First-principles data

According to PET-OMAD-S (machine-learned potential), a sheet of TaPt3S8 has an E_f of -0.51 eV atom⁻¹.
According to SevenNet-0 (machine-learned potential), LaSi2TaO8 in I-4m2, #119 has an E_f of -2.87 eV atom⁻¹.